Within PBE+D3(BJ), CuO (space group P42/mmc) (-1.5% biaxial strain in the (001) plane) is found to have a DOS within ~0.2 eV of EF of 0.554 states/eV per atom and an average electron speed at the Fermi level of 2.996 10⁵ m/s. Within MACE-MPA-0 (machine-learned potential), CoZnTe2 (space group P3m1, No. 156) ((11-20) plane strained biaxially by +0.75%) is found to have an E_strain of 0.638 meV atom⁻¹ and a mean biaxial stress (tension positive) of 0.512 GPa. Within hybrid DFT (HSE06), a two-dimensional (2D) nanosheet of ordered W0.5Mo0.5S2 (strained +1% along both in-plane axes) is found to have an ionization potential (IP) of 6.25 eV. Within DFT (PBEsol), MoSiC2 (space group P3m1, No. 156) (remark: doubtful) is found to have a DOS within ~0.2 eV of EF of 0.273 states/eV per atom.